Calculated properties

In2SbP in I-42d; HSE06; theoretical smallest direct gap: 0.68 eV
MgCu2SiS4 in #121; HSE06; theoretical smallest direct gap: 3.02 eV; vs experiment: MgCu2SiS4 (orthorhombic, Pmn21): band gap 3.2 eV
K4OsO4 in C2/m; r2SCAN; theoretical smallest direct gap: 0.95 eV
zinc telluride; HSE06; theoretical smallest direct gap: 2.24 eV; theoretical band gap in the presence of spin-orbit coupling: 1.93 eV; vs experiment: band gap 2.26 eV (cubic, 300 K), band gap 2.26 eV (298 K)
RuCa4O6 in #167; HSE06; theoretical smallest direct gap: 1.94 eV
sodium thioarsenite in #198; HSE06; theoretical smallest direct gap: 3.51 eV; theoretical band gap in the presence of spin-orbit coupling: 3.41 eV
CuNiCr2O8 in P-1; r²SCAN+U+rVV10; theoretical smallest direct gap: 1.07 eV
ordered CdTe0.25Se0.75 in #121; HSE06; theoretical smallest direct gap: 1.43 eV; theoretical band gap in the presence of spin-orbit coupling: 1.25 eV
W2Ba3O9 in #167; HSE06; theoretical smallest direct gap: 5.08 eV; theoretical band gap in the presence of spin-orbit coupling: 4.98 eV
ordered Hf0.75Ti0.25O2 in #2; HSE06; theoretical smallest direct gap: 4.66 eV
CaLaAlO4 in I4mm; LDA; theoretical smallest direct gap: 3.32 eV
La2MgPtO6 in P21/c; HSE06; theoretical smallest direct gap: 3.90 eV